formula  symmetry  case  functional  result
chalcopyrite silver indium sulfide  #122  -  r2SCAN+rVV10  magnetization M 0.0 μB/atom
AsBO3Se  #12  -  r2SCAN+rVV10  density 3.71 g/cm3; decomposition energy ΔE_d (compound minus competing phases) 135 meV/atom; E_coh 4.92 eV/atom; Fermi-level density of states 0.06 per eV per atom
Sr4TiV3O12  Im-3m  -  DFT-r2SCAN  formation energy -3.1 eV/atom
C2Ca2GaN5  #59  -  DFT-r2SCAN  atomic volume 13 Å³/atom
Ba3GaN5W  #4  no spin  DFT-r2SCAN  formation energy -1.0 eV/atom
ZrO(CO3) (zirconyl carbonate)  #62  -  r2SCAN+rVV10  atomic volume 13 Å³/atom
Mn3Pd  P63/mmc  -  DFT-r2SCAN  magnetization M 0.9 μB/atom
Bi2TeSe5  P-1  -  r2SCAN+rVV10  formation energy -0.3 eV/atom
OZr3  #36  -  DFT-PBEsol  modulus of rigidity (G) 68 GPa; Young's modulus 175 GPa
CsK2P  Fm-3m  (110) surface  DFT-r2SCAN  surface formation energy 0.3 J m-2
Ba4FMn2O11SbTa  #36  -  DFT-r2SCAN  magnetization M 0.0 μB/atom
BaF4V  #36  -  r2SCAN+U  theoretical lowest direct bandgap 2.64 eV; theoretical electronic band gap E_g with SOC included 2.63 eV